DFT results

amorphous InGaZnO4, Ga atom (bonded to 4 O; to 5 O without the defect; 2.88 Å from the defect) at interstitial H (charge -1; as a hydroxyl; nearest metals Zn at 2.2 Å, Zn at 2.4 Å, In at 2.8 Å, Ga at 2.9 Å and Zn at 3.1 Å) by LAK on r2SCAN geometries (remark: such values missed their lab check; a learned potential made the glass; metals trap two of the electrons, and in HSE06 such forms are almost never as stable as charge +1; includes a lasting rearrangement of the glass) => quadrupole coupling C_Q of ⁷¹Ga 5.7 MHz